Computed values

monoclinic HfO2, nearest-neighbor Cu_i–Sn_Hf pair, charge +2, spin 1/2, about C1 symmetry, nucleus: Cu with 4 O at 1.90 to 1.93 Å, 1 Sn at 2.53 Å and 1 Hf at 2.56 Å, part of the defect and with the most spin
functional: DD-PBE0 on HSE06 geometries
remark: transition-metal guests' couplings missed their lab check; the orbital term is left out, and may be large
dipolar ⁶³Cu hyperfine coupling A_dip (A∥ = A_iso + 2A_dip): -255 MHz